According to r2SCAN+rVV10, BBaSe3 in C2/m has a second-order elastic constant C46 of -1.7 GPa.
At the DFT (r2SCAN) level, BaGe2Ni2 in I4/mmm shows a plasma energy of 4.56 eV, an RMS Fermi velocity of 5.62 ×10⁵ m/s, a resistivity–mean free path product (ρλ) of 13.8 ×10⁻¹⁶ Ω m², a lowest plasma frequency ωp of 3.24 eV, a maximum plasma frequency of 5.10 eV and a resistivity–mean free path product along the best axis of 10.9 ×10⁻¹⁶ Ω m².
At the DFT (r2SCAN) level, AsLaNi in I41md shows a V/N of 20.5 Å³ per atom.
At the r2SCAN+rVV10 shifted to the HSE06 gap level, Na2Ge(OH)6 in R-3 shows a threshold energy for direct absorption of 1 per micrometer of 6.29 eV, a calculated onset energy in excess of the band gap Eg of 0.02 eV, a threshold energy for direct absorption of 10 per micrometer of 7.24 eV, a 589 nm absorption coefficient due to k-conserving transitions of 0.00 per μm and an ideal solar conversion efficiency of a 0.5 micron thick PV cell without phonon-assisted absorption of 0.0 %.
According to DFT (r2SCAN), TiMo7 in R-3m has a width of the photon-energy range with hyperbolic dispersion of 0.00 eV and an average interband ε₂ between 800 and 2500 nm of 44.
According to DFT (r2SCAN), Ag3BiF8 in P2 has a 2p orbital population per F atom (occupied states) of 5.6 and a centroid of the occupied F 2p PDOS (EF = 0) of -3.74 eV.
According to DFT (r2SCAN), Cu6Si2Zr in P4/mmm has a mean Bader basin volume V_Bader of Zr of 14.1 Å³, a mean Bader basin volume V_Bader of Cu of 12.1 Å³ and a mean Bader basin volume V_Bader of Si of 15.3 Å³.
At the r2SCAN+rVV10 level, FrLi2Te2 in P4/nmm shows a calculated band gap including spin-orbit coupling of 0.00 eV.
According to DFT (r2SCAN), AgAuY2 in P4/mmm has a 400–700 nm absorption cross section per volume of a sphere in water in the small-particle limit of 32 μm²/μm³ and a 700–1350 nm absorption cross section per volume of a sphere in water in the small-particle limit of 6.9 μm²/μm³.
According to r2SCAN+U, Br4FPu2 in R-3m has a mean Bader basin volume V_Bader of Pu of 22.9 Å³, a mean Bader basin volume V_Bader of Br of 35.4 Å³ and a mean Bader basin volume V_Bader of F of 14.7 Å³.
According to DFT (r2SCAN), CuMgO7P2 in P-1 has an E_form of -2.28 eV atom⁻¹.
According to DFT (r2SCAN), La2Ni6B in R-3m has an E_form of -0.19 eV atom⁻¹.
According to DFT (r2SCAN), Tm6WO12 in R-3 has a V/N of 12.8 Å³ per atom.
According to DFT (r2SCAN), Ba3O4Zn in R-3c has an incompressibility of 77 GPa.
According to DFT (r2SCAN), Mg2Na3O6Rh in C2/m has a 4d orbital population per Rh atom (occupied states) of 6.7, a centroid of the occupied Rh 4d PDOS (E_VBM = 0) of -4.18 eV, a 2p orbital population per O atom (occupied states) of 5.2 and a centroid of the occupied O 2p PDOS (E_VBM = 0) of -2.69 eV.
According to DFT (r2SCAN), Ba4Pt3 in I-43d has an unscreened intraband plasma energy of 2.08 eV, a lowest plasmon excitation energy of 7.19 eV, a total solar absorptance of an opaque surface of 59 %, a visible light transmittance of a 10 nm film of 49 % and an average interband ε₂ between 800 and 2500 nm of 16.